Simulation summary

crystal	space group	case	method	remark	result
Mn-Fe compound MnFe	Pm3̄m	neutral Fe antisite on the Mn site, 32-atom host supercell, Fe-rich regime	DFT (r2SCAN)	doubtful	formation energy -0.13 eV
scandium indium nitride Sc₂InN₃	-	slab model of the (001) surface, t_film ≈ 10 Å, surface ∥ parent {110}_cubic, outermost Sc → Al	DFT (PBE)	-	EA 4.76 eV